{"compound": "ZrSe3 on ZrSe2", "method": "r²SCAN+rVV10 with HSE06 band edges", "remark": "this method failed a lab check: barrier for holes", "valence band offset (ZrSe₂ relative to ZrSe₃) [eV]": -0.176}